DFT results

lithium thiogallate (space group P3m1, #156) by r²SCAN -> formation energy -1.03 eV per atom
delta1-molybdenum mononitride by PBEsol -> formation energy -0.50 eV per atom [experimental value: MoN (phase not stated): formation enthalpy = -17 kcal/mol]